Calculated properties

| compound | space group | system | functional | remark | result |
|---|---|---|---|---|---|
| an O vacancy with added S near the interface of amorphous Al2O3 on amorphous InGa3Zn2O8 | - | 0.7 Å into the amorphous Al2O3 from interface 1 | r2SCAN meta-GGA | one site in one model; one charge is only metastable; includes a wider rearrangement of the stack; an unsure charge correction; its depth differs with its charge; the same calculation in HSE06 missed its lab check | ε(+2/+1) − E_VBM, a-InGa3Zn2O8 3.24 eV |
| gas-phase reaction WO2Br2 + NH3 → WO2Br(NH2) + HBr | - | - | ωB97M(2)//PBE0-D3(BJ) | not checked against measurements | ΔH_rxn at 298 K 42.2 kJ/mol |
| gas-phase reaction Co(C2H4)(CO)2(NO) → Co(CO)2(NO) + C2H4 | - | - | a collision-limit estimate on ωB97M-V//PBE0-D3(BJ) | not checked against measurements; the functionals disagree widely; spin-contaminated | log10 of the upper limit to the high-pressure-limit rate constant (s⁻¹) at 200 °C 9.1; log10 of the upper limit to the high-pressure-limit rate constant (s⁻¹) at 300 °C 10.7; log10 of the upper limit to the high-pressure-limit rate constant (s⁻¹) at 400 °C 11.9 |
| gas-phase dissociation Ru(C4H6)(CO)2⁻ → Ru(CO)2⁻ + 1,3-C4H6 | - | ligand: butadiene | ωB97M-V//ωB97X-D3(BJ) | not checked against measurements | dissociation energy at 0 K 2.71 eV |
| 4H-SiC | - | B at the Si position, 4H polytype, charge 0, spin 1/2, on the hexagonal site of Si, about Cs symmetry, nucleus: C with 4 Si at 1.89 Å, 2.96 Å from the atom with the most spin, mean of 2 alike | DD-PBE0 on HSE06 geometries | - | carbon-13 contact hyperfine coupling 11.2 MHz; dipolar ¹³C hyperfine coupling constant T (A∥ = a_iso + 2T) 5.59 MHz; Voronoi spin population of the atom 0.050 electrons |
| (111)-stacked superlattice of perovskite-structured SrTiO3 and BaTiO3 | - | alternating 1 and 3 cation layers, zero stress, space group R3m, pseudocubic axes with a ≤ b ≤ c | DFT-LDA | not checked against measurements; omits the quantum motion that keeps real SrTiO3 non-polar | mean Ti polar displacement along the a axis 0.061 Å; mean Ti polar displacement ⟨ub⟩ 0.064 Å; average Ti polar off-centering along c 0.064 Å |
| C | Fd-3m | interstitial N, charge +1, no free-carrier scattering, 1e20 defects/cm³ | PBEsol (partly with r2SCAN force constants) + T-matrix and Boltzmann transport | the same calculation in r2SCAN missed its lab check on dopants that give free carriers; from a small supercell, whose images affect the defect strongly; the force constants are rough | average defect scattering rate of 4 THz phonons from the force-constant difference alone 1.0 ns⁻¹; average defect scattering rate of 6 THz phonons from the force-constant difference alone 6.8 ns⁻¹; average defect scattering rate of 8 THz phonons from the force-constant difference alone 33 ns⁻¹; average defect scattering rate of 12 THz phonons from the force-constant difference alone 130 ns⁻¹; average defect scattering rate of 16 THz phonons from the force-constant difference alone 130 ns⁻¹; average defect scattering rate of 24 THz phonons from the force-constant difference alone 92 ns⁻¹ |
| ZnCl2 on Cu(111) | - | - | optB88-vdW//rev-vdW-DF2 | the same calculation in rev-vdW-DF2 missed its lab check on binding energies; some starts fell apart, so it may be short-lived | harmonic Gibbs free energy of adsorption at 10 Pa and 200 °C -0.22 eV; harmonic Gibbs free energy of adsorption at 10 Pa and 300 °C 0.01 eV; harmonic Gibbs free energy of adsorption at 10 Pa and 400 °C 0.23 eV |
| amorphous InGaZnO4 with a low mass density of 5.53 g cm⁻³ | - | O atom (bonded to 1 In, 2 Ga and 1 Zn; 3.93 Å from the defect) at an O vacancy holding one H (charge -1; as H on metal; the missing O was bonded to 1 In and 2 Ga; nearest metals Ga at 1.6 Å, In at 2.3 Å, Ga at 2.6 Å, Zn at 3.5 Å and Ga at 3.5 Å) | HSE06 on r2SCAN geometries | such values missed their lab check; a learned potential made the glass; metals trap two of the electrons, and in HSE06 such forms are almost never as stable as charge +1; includes a lasting rearrangement of the glass | ¹⁷O QCC (C_Q) 4.04 MHz |
| clean Mo(110) | - | C atom (in C11H13Hf; bonded to H, 2 C and Hf; one of 9 alike) of reacted HfCp2Me2 (split into C11H13Hf (on Mo) and CH3 (on Mo)), coverage 0.89 × 10¹⁴ cm⁻² | PBEsol ΔSCF on r2SCAN+rVV10 geometries | not checked against measurements; other products may be lower | core-level C 1s binding-energy shift (relative to C bonded to H, 2 C and Hf in gaseous HfCp2Me2, after adding the adsorbate-free surface's work function) -0.64 eV |
| (0001) face of wurtzite-structure ZnO after hydroxylation, carrying 5.6 OH bridges per nm² | - | surface O atom (bonded to H and 2 Zn; donating an H bond to O; 0.1 Å above the adsorbate-free surface's top heavy atom) beside the adsorbed product of the step O-H* + Hf(NMe2)4 → O-Hf(NMe2)3* + HNMe2, coverage 0.92 × 10¹⁴ cm⁻² | r2SCAN ΔSCF on r2SCAN+rVV10 geometries | its lab check passed, but had no case like this; the slab has an unscreened polarization field; the slab's own field lowers the top's lines by roughly 0.2 eV against the substrate's; the product may have lower forms | O 1s BE (vs. E_vac of the adsorbate-free surface, one-point calibration to experiment) 533.70 eV; O 1s CLS relative to the substrate component 0.43 eV; initial-state component of the O 1s binding energy shift with respect to the substrate line -0.37 eV |
| 2H-WSe2 | - | H interstitial defect | r2SCAN+rVV10 with HSE06 band edges | such peaks were too low in GaN; not checked against measurements | luminescence band maximum for radiative capture of a hole by the defect with charge 0 0.99 eV |
| C solute atom at the [1-10]-axis Σ3 symmetric tilt CSL boundary on the (111) plane of bcc W | - | Γ = 1/0.70 atoms/nm² | RPBE | the same calculation in r2SCAN missed its lab check | lowest segregation energy, referenced to an interstitial site in bulk W (negative values favour segregation) -2.89 eV |
| the gas-phase dissociative electron attachment e⁻ + InCl3(NCMe) → InCl2(NCMe)⁻ (as loosely held pieces) + Cl | - | NCMe: acetonitrile | B2GP-PLYP-D3(BJ)//ωB97X-D3(BJ) | not checked against measurements | thermodynamic threshold (T = 0 K) 0.69 eV |
| defect complex V_O + 2 H near the heterointerface of a monoclinic HfO2(001) film on amorphous SiO2 | - | z = 0.5 Å into m-HfO2, with z = 0 at interface 2 | TASK | one site in one model; a metastable level in HSE06; a nearby site is lower; a lower state of another sort isn't counted; the same calculation in HSE06 missed its lab check | thermodynamic transition level ε(+2/+1) referenced to the valence band maximum of monoclinic HfO2 3.79 eV |
| otherwise clean Ge(001)-2×1 | - | reaction C(CH3)3* → H* + CH2C(CH3)2(g) (β-hydride elimination; the group's β H atom goes to a surface Ge atom that is two bonds from its site) at the two atoms of one dimer (Ge-C(CH3)3 and Ge-H), 2.56 nm² cell | RPBE//r2SCAN+rVV10 | not checked against measurements | activation energy 1.87 eV; barrier for the back reaction of the adsorbed products 1.00 eV |